Calculations on a Ca dopant on a Hf site adjacent to a Ti dopant on a Hf site (CaHf–TiHf) in monoclinic HfO2 (charge -2, atom: O with 1 Ti at 1.78 Å, 1 Hf at 2.13 Å and 1 Ca at 2.28 Å, 1.8 Å from the defect) with r²SCAN yield a ground-state q_Bader(O) of -1.17 e and a Δq_Bader(O) relative to the pristine bulk of 0.12 e.

Calculations on a surface O atom (bonded to Si, and to B of the adsorbate; 0.3 Å below the adsorbate-free surface's top heavy atom) beside the adsorbed product of the step O-H* + B(OEt)3 → O-B(OEt)2* + EtOH on (101) surface of α-cristobalite SiO2 with a single-silanol density of 4.9 nm⁻² (adsorbate coverage of 0.61 per nm²) with r2SCAN on r2SCAN+rVV10 geometries (remark: the product may have lower forms) yield a Bader atomic charge q(O) in the electronic ground state of -1.62 e and a net Bader charge of the core-ionized oxygen atom, core-hole charge included of -0.91 e.